DFT results

Ir on Ga's site in wurtzite GaN (P63mc) (charge +1, spin 1/2, about Cs symmetry, nucleus: Ga with 4 N at 1.93 to 1.99 Å, 3.13 Å from the atom with the most spin, mean of 2 alike) was studied in r2SCAN on HSE06 geometries (remark: the isotropic part lacks core polarization; in a test radical the isotropic part was over 25% off the all-electron value), where its isotropic hf interaction constant a of ⁶⁹Ga equals -16.6 MHz and its ⁶⁹Ga anisotropic hyperfine parameter b (A∥ = a + 2b) equals 1.09 MHz.